Calculated properties

The (10-10) surface of MnCo (P-3m1, trigonal) (10.6 Å thick layer) was studied in PBEsol (remark: doubtful), where its average nearest-neighbor distance ⟨d_NN⟩ equals 2.382 angstrom, its film thickness (nucleus to nucleus) equals 9.144 angstrom and its closest atom–atom distance equals 2.357 angstrom. Within r2SCAN, the (110) surface of PdAgZnIn (F-43m, cubic) (6.8 Å thick layer) is found to have an average nearest-neighbor distance ⟨d_NN⟩ of 2.721 angstrom, a film thickness (nucleus to nucleus) of 5.121 angstrom and a closest atom–atom distance of 2.623 angstrom. Within HISS, a neutral vacant antimony site (site 1 of 2) in Sr2Sb2O7 weberite (44-atom host supercell) (remark: doubtful) is found to have a theoretical largest eigenvalue gap in the neighborhood of the Fermi level of 1.640 eV. Experiment gives undoped Sr2Sb2O7 (weberite, Imma) a band gap of 4.0 eV. Substitutional manganese on the indium site in InNbO4 (P2/c, monoclinic) (on 1 of 4 sublattice sites) was studied in PBEsol+DMFT, where its long-time d-shell moment in the paramagnet (maximum over sites) equals 3.891 μB and its largest instantaneous d-shell magnetic moment equals 3.969 μB. Within r2SCAN, substitutional calcium on the lanthanum site in LaYO3 (Imma, orthorhombic) (on 1 of 6 sublattice sites) is found to have a lattice parameter along the a axis of 6.004 angstrom, a lattice parameter b of 8.708 angstrom, a cell length c of 5.926 angstrom, an average distance from the dopant site to its 5 nearest neighbors of 2.397 angstrom and a volumetric strain based on volume per atom of 0.207 %. The (001) surface of Mn6Co5Pt (Immm, orthorhombic) (6.1 Å thick layer) was studied in HISS, where its N(E) within ~0.2 eV of E_F equals 0.291 states/eV per atom, its near-E_F spin polarization equals -19.07 % and its maximum local spin moment equals 4.143 μB. The (110) surface of IrAl3 (Pnma, orthorhombic) (7.8 Å thick layer) was studied in LDA, where its N(E) within ~0.2 eV of E_F equals 0.358 states/eV per atom. Substitutional hafnium on the scandium site in ScNi2Ge2 (I4/mmm, tetragonal) (on 1 of 5 sublattice sites) was studied in PBEsol, where its N(E) within ~0.4 eV of E_F equals 0.698 states/eV per atom. A neutral vacant magnesium site (8-fold site) in Mg3La4Zn (P4/mmm, tetragonal) (32-atom host supercell) was studied in r2SCAN, where its mean outward relaxation of the nearest neighbours around the defect equals -0.100 angstrom and its largest displacement of a host atom equals 0.213 angstrom. The (001) surface of Mg5Pt2 (C2/c, monoclinic) (3.7 Å thick layer) was studied in PBEsol (remark: doubtful), where its N(E) within ~0.2 eV of E_F equals 0.471 states/eV per atom. Within r2SCAN, the (100) surface of Hf4Se (I-42d, tetragonal) (8.2 Å thick layer) is found to have a vacuum work function of 3.20 eV. Neutral antisite phosphorus on the nitrogen sublattice (site 5 of 5) in Ga5AlN5P (Cm, monoclinic) (relative to the pure elements, supercell of 36 atoms) was studied in HSE06 (remark: doubtful: it includes the strain energy of another functional's geometry), where its defect formation enthalpy ΔH_f equals 2.15 eV.